Within HSE06 on r2SCAN geometries, a Zn atom (bonded to 4 O; to 5 O without the defect; 3.00 Å from the defect) at interstitial H (charge -1; as H on metal; nearest metals Zn at 1.6 Å, In at 1.8 Å, Zn at 3.0 Å, Ga at 3.2 Å and In at 3.3 Å) in a-InGaZnO4 (cooling rate 270 K/ps) (remark: such values missed their lab check; a learned potential made the glass; usually not the lowest form at this charge; includes a lasting rearrangement of the glass) is found to have a nuclear quadrupole coupling constant C_Q of ⁶⁷Zn of 35.8 MHz.
Within HSE06 on r2SCAN geometries, a Zn atom (bonded to 4 O; to 5 O without the defect; 1.60 Å from the defect) at an O vacancy (charge 0; the missing O was bonded to 1 Ga and 2 Zn; nearest metals Ga at 1.5 Å, Zn at 1.6 Å, Zn at 1.7 Å, Zn at 3.2 Å and Ga at 3.3 Å) in amorphous 1:1:2 indium-gallium-zinc oxide (remark: such values missed their lab check; a learned potential made the glass) is found to have a nuclear quadrupole coupling constant C_Q of ⁶⁷Zn of 22.4 MHz.
Within DFT (r2SCAN), a Zn atom (bonded to 5 O; to 6 O without the defect; 3.11 Å from the defect) at interstitial H (charge -1; as a hydroxyl; nearest metals Zn at 2.5 Å, Ga at 2.9 Å, In at 2.9 Å, Ga at 2.9 Å and In at 3.0 Å) in amorphous In-Ga-Zn oxide (In:Ga:Zn = 3:1:2) (remark: such values missed their lab check; a learned potential made the glass; it may ionize in a larger cell; metals trap two of the electrons, and in HSE06 such forms are almost never as stable as charge +1) is found to have a nuclear quadrupole coupling constant C_Q of ⁶⁷Zn of 12.6 MHz and a η (EFG) of 0.31.
A Zn atom (bonded to 3 O at 1.86 to 1.90 Å) in amorphous 1:3:6 indium-gallium-zinc oxide (undefected host, quenched structure no. 4) was studied in DFT (r2SCAN) (remark: such values missed their lab check; a learned potential made the glass), where its nuclear quadrupole coupling constant C_Q of ⁶⁷Zn equals 57.5 MHz and its η (EFG) equals 0.05.
Within LAK on r2SCAN geometries, a Zn atom (bonded to 4 O at 1.96 to 2.00 Å) in amorphous In-Zn-O with In:Zn = 1:3 (undefected host, quenched structure no. 4) (remark: such values missed their lab check; a learned potential made the glass) is found to have a nuclear quadrupole coupling constant C_Q of ⁶⁷Zn of -13.0 MHz.
Within LAK on r2SCAN geometries, a Zn atom (bonded to 5 O; 2.81 Å from the defect) (the lower in coupling of 2 such) at interstitial H (charge +1; as a hydroxyl; nearest metals Zn at 2.4 Å, In at 2.8 Å, Zn at 2.8 Å, Zn at 2.8 Å and In at 2.9 Å) in amorphous In-Zn-O with In:Zn = 1:5 (remark: such values missed their lab check; a learned potential made the glass; includes a lasting rearrangement of the glass) is found to have a nuclear quadrupole coupling constant C_Q of ⁶⁷Zn of 7.6 MHz.
A Zn atom (bonded to 4 O; 2.46 Å from the defect) at interstitial H (charge -1; as a hydroxyl; nearest metals Ga at 2.4 Å, In at 2.4 Å, Zn at 2.5 Å, Zn at 2.7 Å and In at 3.1 Å) in amorphous 2:2:1 indium-gallium-zinc oxide was studied in HSE06 on r2SCAN geometries (remark: such values missed their lab check; a learned potential made the glass; metals trap two of the electrons, and in HSE06 such forms are almost never as stable as charge +1; includes a lasting rearrangement of the glass), where its nuclear quadrupole coupling constant C_Q of ⁶⁷Zn equals -15.7 MHz.
A Zn atom (bonded to 4 O; 3.17 Å from the defect) at interstitial H (charge +1; as a hydroxyl; nearest metals Zn at 2.4 Å, In at 2.5 Å, Zn at 2.6 Å, In at 2.7 Å and Ga at 3.0 Å) in amorphous 4:2:3 indium-gallium-zinc oxide was studied in HSE06 on r2SCAN geometries (remark: such values missed their lab check; a learned potential made the glass), where its nuclear quadrupole coupling constant C_Q of ⁶⁷Zn equals -14.4 MHz.
Within HSE06 on r2SCAN geometries, a Zn atom (bonded to 4 O at 1.94 to 2.01 Å) in amorphous Ga-Zn-O with Ga:Zn = 2:1 (undefected host, quenched structure no. 2) (remark: such values missed their lab check; a learned potential made the glass) is found to have a nuclear quadrupole coupling constant C_Q of ⁶⁷Zn of 18.4 MHz.
A Zn atom (bonded to 5 O; 2.71 Å from the defect) at interstitial H (charge -1; as a hydroxyl; nearest metals Zn at 2.4 Å, Ga at 2.4 Å, Zn at 2.4 Å, Zn at 2.7 Å and Zn at 2.7 Å) in amorphous Ga-Zn-O with Ga:Zn = 1:2 was studied in LAK on r2SCAN geometries (remark: such values missed their lab check; a learned potential made the glass; metals trap two of the electrons, and in HSE06 such forms are almost never as stable as charge +1), where its nuclear quadrupole coupling constant C_Q of ⁶⁷Zn equals 24.5 MHz.